First-principles data

## Zn2SiO4 with an amorphous structure, reaction Zn-O + H2O → Zn-OH + H-O of one molecule with one Zn-O bond, at one representative 1.96 Å Zn–O bond, attacked Zn coordinated by 4 O, leaving O by 1 Si and 2 Zn at 113° and 121° to that bond
rev-vdW-DF2 on r²SCAN+rVV10 geometries results
remark: barely checked against measurements; a learned potential made the glass; other bonds change too; probably about 0.2 eV too low, to judge by coupled cluster on molecules; the search is unsure in glasses with a metal
transition-state energy (relative to the free gas and the empty glass): 1.07 eV
activation barrier (from the molecule's lowest state beside the bond): 1.14 eV

## Ru(0001) (clean surface), reaction Hf(NMe2)4 → Hf(NMe2)3* + NMe2* (Hf(NMe2)4 = tetrakis(dimethylamido)hafnium) at a full inhibitor layer of 2,2,6,6-tetramethyl-3,5-heptanedione (enol) (bound by Hthd → C11H19O2* + ½ H2; 1.9 per nm²), 1.57 nm² surface unit cell
r²SCAN+rVV10 results
remark: not checked against measurements; from a constrained structure, not a true saddle
transition-state energy (relative to the separated reactants): 4.19 eV
activation barrier (from the adsorbed state): 4.87 eV
shift of the transition-state energy by the inhibitor (inhibited less uninhibited surface, each at its best site): 7.38 eV

## a-HfO2 with a surface OH coverage of 6.7 per nm², reaction O-[C6H11]* + HfCl4 → O-HfCl3* + [C6H11]Cl at a full inhibitor layer of 3-hexyne (bound by hexyne + H* → C6H11*; 2.5 per nm²), 1.19 nm² surface unit cell
r²SCAN+rVV10 results
remark: not checked against measurements; from a constrained structure, not a true saddle; one patch of a glass that a learned potential made
transition-state energy (relative to the separated reactants): 0.50 eV
activation barrier (from the adsorbed state): 2.06 eV

## a-C:H with 36 at.% H (modeled as C96H54), reaction C=C + HF → C(F)-CH of one molecule with one C=C bond, at one 1.35 Å bond picked as typical, with the attacked C bonded to 3 C, and the double bond's other C to 1 H and 2 C at angles of 120° and 124° to the bond
r²SCAN on r²SCAN+rVV10 geometries results
remark: barely checked against measurements; the glass is a bond-switching model; probably about 0.2 eV too low, to judge by coupled cluster on molecules
transition-state energy (relative to the free gas and the empty glass): 1.89 eV
activation barrier (from the molecule's lowest state beside the bond): 2.15 eV

## W(110) (clean surface), reaction MoCl5 → MoCl4* + Cl* at a full inhibitor layer of 1,3-dimethylimidazol-2-ylidene (bound by IMe → C5H7N2* + ½ H2; 3.4 per nm²), less one molecule per cell,, 1.48 nm² surface unit cell
optB88-vdW//r²SCAN+rVV10 results
remark: not checked against measurements; an unconfirmed saddle
transition-state energy (relative to the separated reactants): -4.96 eV
shift of the transition-state energy by the inhibitor (inhibited less uninhibited surface, each at its best site): 1.04 eV

## Mo(110) (clean surface), reaction [C4H9S]* + Ru(tmm)(CO)3 → [C4H9S]Ru(tmm)(CO)2* + CO (Ru(tmm)(CO)3 = tricarbonyl(trimethylenemethane)ruthenium) at a full inhibitor layer of butanethiol (bound by BuSH → C4H9S* + ½ H2; 5.9 per nm²), 1.54 nm² surface unit cell
r²SCAN+rVV10 results
remark: not checked against measurements; from a constrained structure, not a true saddle; other bonds change too
transition-state energy (relative to the separated reactants): 3.17 eV
activation barrier (from the adsorbed state): 3.55 eV

## Cu(111) (clean surface), reaction Hf(NMe2)4 → Hf(NMe2)3* + NMe2* (Hf(NMe2)4 = tetrakis(dimethylamido)hafnium) at a full inhibitor layer of 3-hexyne (bound by hexyne → C6H9* + ½ H2; 2.7 per nm²), 1.48 nm² surface unit cell
r²SCAN+rVV10 results
remark: not checked against measurements; an unconfirmed saddle
transition-state energy (relative to the separated reactants): 1.30 eV
activation barrier (from the adsorbed state): 1.99 eV

## amorphous Si3N4 with 4.3 NH2 and 4.3 NH per nm², reaction N-H* + Hf(NEtMe)4 → N-Hf(NEtMe)3* + HNEtMe (Hf(NEtMe)4 = tetrakis(ethylmethylamido)hafnium) at a full inhibitor layer of acetylacetone (enol) (bound by Hacac + NH2* → C5H7O2* + NH3; 3.4 per nm²), 1.16 nm² cell
rev-vdW-DF2//r²SCAN+rVV10 results
remark: not checked against measurements; from a constrained structure, not a true saddle; its edge-sharing tetrahedra may be unusually reactive; one patch of a glass that a learned potential made; the slab has a lower form
transition-state energy (relative to the separated reactants): 7.11 eV
activation barrier (from the adsorbed state): 7.83 eV
shift of the transition-state energy by the inhibitor (inhibited less uninhibited surface, each at its best site): 7.70 eV

## a-SiO2 with a surface OH coverage of 4.1 per nm², reaction O-H* + MoF6 → O-MoF5* + HF at a full inhibitor layer of trimethoxy(propyl)silane (bound by Si(nPr)(OMe)3 + H* → SiC5H13O2* + CH4O; 2.8 per nm²), less one molecule per cell,, 1.45 nm² surface unit cell
HSE06-D3(BJ)//r²SCAN+rVV10 results
remark: not checked against measurements; one patch of a glass that a learned potential made; the slab has a lower form
transition-state energy (relative to the separated reactants): 0.60 eV
activation barrier (from the adsorbed state): 1.14 eV
reaction energy (from the separated reactants to the adsorbed products): -0.06 eV
reaction energy (from the separated reactants to the separated products): -0.24 eV

## Cu native-oxide surrogate, Cu2O(100) with 5.6 bridging OH per square nanometer, reaction O-H* + MoO2Br2 → O-MoO2Br* + HBr, 1.43 nm² surface unit cell
r²SCAN+rVV10 results
remark: this method missed its lab check on barriers; the path was followed in a higher electronic state
transition-state energy (relative to the separated reactants): -0.64 eV

## a-Al2O3 with a surface OH coverage of 7.2 per nm², reaction [CH3O3S]* + Mo(CO)6 → [CH3O3S]Mo(CO)5* + CO at a full inhibitor layer of methanesulfonic acid (bound by MeSO3H + OH* → CH3SO3* + H2O; 3.6 per nm²), less one molecule per cell,, 1.11 nm² surface unit cell
HSE06-D3(BJ)//r²SCAN+rVV10 results
remark: not checked against measurements; one patch of a glass that a learned potential made; the slab has a lower form
transition-state energy (relative to the separated reactants): 0.69 eV
activation barrier (from the adsorbed state): 1.44 eV
reaction energy (from the separated reactants to the adsorbed products): 0.20 eV
reaction energy (from the separated reactants to the separated products): 0.23 eV

## clean TiN(100) surface, reaction [C4H9S]* + MoCp2H2 → H* + [C4H9S]MoH(C5H5)2 (MoCp2H2 = bis(cyclopentadienyl)dihydridomolybdenum) at a full inhibitor layer of butanethiol (bound by BuSH → C4H9S* + ½ H2; 5.6 per nm²), 1.78 nm² surface unit cell
optB88-vdW//r²SCAN+rVV10 results
remark: not checked against measurements; from a constrained structure, not a true saddle; the reference layer relaxed to a lower form
transition-state energy (relative to the separated reactants): 4.11 eV
activation barrier (from the adsorbed state): 4.64 eV

## organosilicate glass (SiCOH) with one methyl group to each Si (modelled as Si22C22O33H66), reaction Si-O + HBr → Si-Br + H-O of one molecule with one Si-O bond, at one 1.65 Å bond picked for a low product, with the attacked Si bonded to 3 O and 1 C, and the leaving O to 2 Si at an angle of 128° to the bond
r²SCAN on r²SCAN+rVV10 geometries results
remark: barely checked against measurements; the glass is a bond-switching model; probably about 0.2 eV too low, to judge by coupled cluster on molecules
transition-state energy (relative to the free gas and the empty glass): 1.37 eV
activation barrier (from the molecule's lowest state beside the bond): 1.26 eV

## hydroxylated (-111) surface of monoclinic ZrO2, with 4.5 bridging OH groups per nm², reaction O-H* + MoCl5 → O-MoCl4* + HCl at a full inhibitor layer of (dimethylamino)trimethylsilane (bound by SiMe3(NMe2) + H* → SiC3H9* + C2H7N; 3.0 per nm²), 1.33 nm² surface unit cell
rev-vdW-DF2//r²SCAN+rVV10 results
remark: not checked against measurements; from a constrained structure, not a true saddle
transition-state energy (relative to the separated reactants): 2.19 eV
activation barrier (from the adsorbed state): 2.56 eV
shift of the transition-state energy by the inhibitor (inhibited less uninhibited surface, each at its best site): 3.89 eV

## amorphous Ta2O5 with 4.7 OH per nm², reaction [C2H5O]* + HfCl4 → Cl* + [C2H5O]HfCl3 at a full inhibitor layer of ethanol (bound by EtOH + OH* → C2H5O* + H2O; 4.7 per nm²), 1.27 nm² cell
HSE06-D3(BJ)//r²SCAN+rVV10 results
remark: not checked against measurements; from a constrained structure, not a true saddle; one patch of a glass that a learned potential made; the products lie above the transition state; the slab has a lower form; the top may be a constrained point on the way into the layer
transition-state energy (relative to the separated reactants): -0.44 eV

## H-terminated 4H-SiC(0001) (one H per surface Si atom), reaction Si-H* + BuSH → Si-SBu* + H2 (BuSH = butanethiol), 0.98 nm² surface unit cell
ωB97M-V//r²SCAN+rVV10 with a CCSD(T) cluster correction results
remark: r2SCAN+rVV10 missed its lab check on barriers; on the hexagonally stacked one of this polytype's two terraces
transition-state energy (relative to the separated reactants): 2.05 eV

## amorphous phosphosilicate with a 1:8 phosphorus-to-silicon atom ratio (represented by Si32P4O74), reaction P=O + NH3 → P(NH2)-OH of one molecule with one P=O bond, at an individual P=O group chosen for a low-lying transition state, bond distance 1.45 Å, target P bearing 4 O, the group's O linked to 1 P
rev-vdW-DF2 on r²SCAN+rVV10 geometries results
remark: barely checked against measurements; the glass is a bond-switching model; probably about 0.2 eV too low, to judge by coupled cluster on molecules
transition-state energy (relative to the free gas and the empty glass): 1.09 eV

## fluorosilicate glass (SiOF) with 7% F (modelled as Si36F8O68), reaction Si-O + H2O → Si-OH + H-O of one molecule with one Si-O bond, at one 1.62 Å bond picked as typical, with the attacked Si bonded to 4 O, and the leaving O to 2 Si at an angle of 135° to the bond
r²SCAN+rVV10 results
remark: barely checked against measurements; the glass is a bond-switching model; probably about 0.2 eV too low, to judge by coupled cluster on molecules
transition-state energy (relative to the free gas and the empty glass): 1.25 eV
activation barrier (from the molecule's lowest state beside the bond): 1.73 eV

## clean GaN(10-10), with one In atom in the nearest like top site that isn't bonded to the site, reaction NH3(g) → NH2* + H* (dissociative adsorption; NH2 goes to the Ga atom and H to the N atom) at two bonded surface atoms (bare Ga and bare N), 1.32 nm² cell
HSE06-D3(BJ)//r²SCAN+rVV10 results
remark: r2SCAN+rVV10 missed its lab check on barriers
transition-state energy (relative to the separated reactants): -0.75 eV
reverse barrier: 1.84 eV

## bare Pt(111), reaction [C4H9S]* + Hf(NMe2)4 → NMe2* + [C4H9S]Hf(NMe2)3 (Hf(NMe2)4 = tetrakis(dimethylamido)hafnium) at a full inhibitor layer of butanethiol (bound by BuSH → C4H9S* + ½ H2; 5.4 per nm²), 1.67 nm² cell
rev-vdW-DF2//r²SCAN+rVV10 results
remark: not checked against measurements; a surface atom is drawn up, over an unknown barrier; an inhibitor lifts off the surface, over an unknown barrier; from a constrained structure, not a true saddle
transition-state energy (relative to the separated reactants): 3.24 eV
activation barrier (from the adsorbed state): 3.76 eV

## TiO2 with an amorphous structure, reaction Ti-O + NH3 → Ti-NH2 + H-O of one molecule with one Ti-O bond, scission of a representative 1.82 Å bond, with 5 O around the attacked titanium and 2 Ti subtending 146° at the leaving oxygen
r²SCAN on r²SCAN+rVV10 geometries results
remark: barely checked against measurements; a learned potential made the glass; other bonds change too; probably about 0.2 eV too low, to judge by coupled cluster on molecules; the search is unsure in glasses with a metal; the attacked bond doesn't fully break
transition-state energy (relative to the free gas and the empty glass): 2.47 eV
activation barrier (from the molecule's lowest state beside the bond): 1.09 eV

## hydrogenated amorphous silicon carbonitride (SiCN:H) with 39% H (modelled as Si36N22C28H54), reaction Si-C + HCl → Si-Cl + H-C of one molecule with one Si-C bond, at one 1.89 Å bond picked for a low transition state and for a low product, with the attacked Si bonded to 1 H, 1 N and 2 C, and the leaving C to 1 H and 3 Si at angles of 90°, 110° and 146° to the bond
PBE0-D3(BJ) on r²SCAN+rVV10 geometries results
remark: barely checked against measurements; the glass is a bond-switching model; probably about 0.2 eV too low, to judge by coupled cluster on molecules; the highest of 2 saddles
transition-state energy (relative to the free gas and the empty glass): 0.45 eV
activation barrier (from the molecule's lowest state beside the bond): 0.90 eV

## amorphous hydrogenated silicon nitride (SiN:H) with 20 atomic percent hydrogen (simulation cell Si44N62H26), reaction Si-H + HBr → Si-Br + H2 of one molecule with one Si-H bond, one typical site, r(Si–H) = 1.47 Å, CN of attacked Si = 1 H + 3 N, CN of leaving H = 1 Si
PBE0-D3(BJ) on r²SCAN+rVV10 geometries results
remark: barely checked against measurements; the glass is a bond-switching model; probably about 0.2 eV too low, to judge by coupled cluster on molecules; the highest of 2 saddles
transition-state energy (relative to the free gas and the empty glass): 1.22 eV
activation barrier (from the molecule's lowest state beside the bond): 0.87 eV

## amorphous porous organosilicate (SiCOH) with a 2:3 molar ratio of methyl groups to silicon (Si27C18O45H54 structural model), reaction Si-O + H2 → Si-H + H-O of one molecule with one Si-O bond, one 1.64 Å bond screened for low saddle-point and product energies, nearest neighbours 3 O plus 1 C for the attacked Si and 2 Si for the leaving O, whose bond angle is 128°
r²SCAN+rVV10 results
remark: barely checked against measurements; the glass is a bond-switching model; probably about 0.2 eV too low, to judge by coupled cluster on molecules
transition-state energy (relative to the free gas and the empty glass): 2.49 eV
activation barrier (from the molecule's lowest state beside the bond): 2.42 eV

## SiOₓ glass (x = 1.5, simulated as Si44O66), reaction Si-O + H2O → Si-OH + H-O of one molecule with one Si-O bond, one bond selected for low E_product, r = 1.63 Å, θ(Si–O–Si) = 153°, nearest neighbors of attacked Si: 4 O, of leaving O: 2 Si
PBE0-D3(BJ) on r²SCAN+rVV10 geometries results
remark: barely checked against measurements; the glass is a bond-switching model; probably about 0.2 eV too low, to judge by coupled cluster on molecules
transition-state energy (relative to the free gas and the empty glass): 1.00 eV
activation barrier (from the molecule's lowest state beside the bond): 1.55 eV

## HfSiO4 with an amorphous structure, reaction Si-O + H2 → Si-H + H-O of one molecule with one Si-O bond, scission of a representative 1.62 Å bond, with 4 O around the attacked silicon and 2 Si subtending 133° at the leaving oxygen
r²SCAN on r²SCAN+rVV10 geometries results
remark: barely checked against measurements; a learned potential made the glass; probably about 0.2 eV too low, to judge by coupled cluster on molecules; the search is unsure in glasses with a metal
transition-state energy (relative to the free gas and the empty glass): 2.68 eV
activation barrier (from the molecule's lowest state beside the bond): 2.65 eV

## amorphous GeS2, reaction S-S + HF → S-F + H-S of one molecule with one S-S bond, lowest found in a search over such bonds
rev-vdW-DF2 on r²SCAN+rVV10 geometries results
remark: barely checked against measurements; a learned potential made the glass; probably about 0.2 eV too low, to judge by coupled cluster on molecules
transition-state energy (relative to the free gas and the empty glass): 1.69 eV

## hydroxylated wurtzite ZnO(0001), with 5.6 bridging OH per nm², reaction MoO2Cl2 → MoO2Cl* + Cl*, 1.08 nm² cell
r²SCAN+rVV10 results
remark: this method missed its lab check on barriers; a higher saddle may lie on the way; a lower path may exist; other bonds change too; the polar slab has an unscreened field
transition-state energy (relative to the separated reactants): -3.42 eV

## amorphous SiC:H with a hydrogen content of 42 at.% (simulation cell Si40C44H60), reaction Si-C + H2 → Si-H + H-C of one molecule with one Si-C bond, at one 1.97 Å bond picked for a low transition state, with the attacked Si bonded to 3 C and 1 Si, and the leaving C to 2 H and 2 Si at angles of 103°, 110° and 130° to the bond
r²SCAN+rVV10 results
remark: barely checked against measurements; the glass is a bond-switching model; other bonds change too; probably about 0.2 eV too low, to judge by coupled cluster on molecules
transition-state energy (relative to the free gas and the empty glass): 1.90 eV
activation barrier (from the molecule's lowest state beside the bond): 1.16 eV